First-principles data

Calculations on AlB₂N₃ (space group Cm) with r2SCAN+rVV10 yield a minimum distance from B to its nearest neighbors of 1.474 angstrom and a d_max from B to its first coordination shell of 1.483 angstrom. With r2SCAN+rVV10, we obtain for AlB₃N₄ (space group Cm) a minimum distance from B to its nearest neighbors of 1.465 angstrom and a d_max from B to its first coordination shell of 1.475 angstrom. Calculations on BaSrMgB₂S₆ (space group Cm) with r2SCAN meta-GGA yield a minimum distance from B to its nearest neighbors of 1.799 angstrom and a d_max from B to its first coordination shell of 1.829 angstrom.